First-principles data

[r2SCAN meta-GGA] trigonal Co4Ni7Cu (space group P-3m1): average QTAIM charge of Co = 0.12 e, average QTAIM charge of Ni = -0.07 e, average QTAIM charge of Cu = 0.01 e
[r2SCAN+rVV10] C18H12AuS12 (space group P-1): average QTAIM charge of Au = 0.35 e, average QTAIM charge of C = -0.17 e, average QTAIM charge of H = 0.04 e, average QTAIM charge of S = 0.19 e
[r2SCAN meta-GGA] YPd3Al2 (space group P6/mmm): average QTAIM charge of Y = 1.79 e, average QTAIM charge of Pd = -1.68 e, average QTAIM charge of Al = 1.62 e
[r2SCAN meta-GGA] PrNi9In2 (space group P4/mbm): average QTAIM charge of Pr = 1.53 e, average QTAIM charge of Ni = -0.26 e, average QTAIM charge of In = 0.40 e
[r2SCAN meta-GGA] monoclinic rubidium dihydrogen phosphite (RbH2PO3) (space group P21/c): average QTAIM charge of Rb = 0.90 e, average QTAIM charge of H = 0.03 e, average QTAIM charge of P = 3.66 e, average QTAIM charge of O = -1.54 e
[r2SCAN+rVV10] triclinic RbTlS4 (space group P1): average QTAIM charge of Rb = 0.83 e, average QTAIM charge of Tl = 0.58 e, average QTAIM charge of S = -0.35 e
[r2SCAN meta-GGA] tetragonal La8GaGe5 (space group I-4): average QTAIM charge of La = 1.36 e, average QTAIM charge of Ga = -1.63 e, average QTAIM charge of Ge = -1.85 e
[r2SCAN meta-GGA] monoclinic Sr3(SeO3)2Cl2 (space group C2): average QTAIM charge of Sr = 1.67 e, average QTAIM charge of Se = 2.03 e, average QTAIM charge of Cl = -0.83 e, average QTAIM charge of O = -1.24 e
[r2SCAN meta-GGA] tetragonal MgMnIr4Ga2 (space group P4/mmm): average QTAIM charge of Mg = 1.63 e, average QTAIM charge of Mn = 0.99 e, average QTAIM charge of Ir = -1.05 e, average QTAIM charge of Ga = 0.79 e
[r2SCAN+rVV10] triclinic KCuHg2Cl8 (space group P-1): average QTAIM charge of K = 0.88 e, average QTAIM charge of Cu = 1.05 e, average QTAIM charge of Hg = 0.90 e, average QTAIM charge of Cl = -0.47 e
[r2SCAN meta-GGA] monoclinic Ni3Ir2Pt2 (space group C2/m): average QTAIM charge of Ni = 0.33 e, average QTAIM charge of Ir = -0.08 e, average QTAIM charge of Pt = -0.42 e
[r2SCAN+rVV10] orthorhombic BaCaMgSbAs (space group Cmc21): average QTAIM charge of Ba = 1.33 e, average QTAIM charge of Ca = 1.39 e, average QTAIM charge of Mg = 1.53 e, average QTAIM charge of Sb = -2.10 e, average QTAIM charge of As = -2.15 e